Calculated properties

* amorphous ternary oxide containing indium and gallium in a mole ratio of 2 to 1, O atom (bonded to 3 In at 2.06 to 2.28 Å), defect-free, quenched sample 3: HSE06 on r²SCAN geometries (remark: such values missed their lab check; a learned potential made the glass) ¹⁷O QCC (C_Q) 6.68 MHz
* amorphous-phase Ga$_{2}$O$_{3}$, O atom (bonded to 3 Ga; 3.46 Å from the defect) (the lower in coupling of 2 such) at interstitial H (charge +1; as a hydroxyl; nearest metals Ga at 2.3 Å, Ga at 2.3 Å, Ga at 2.5 Å, Ga at 2.5 Å and Ga at 3.1 Å): LAK on r²SCAN geometries (remark: such values missed their lab check; a learned potential made the glass) ¹⁷O QCC (C_Q) 6.07 MHz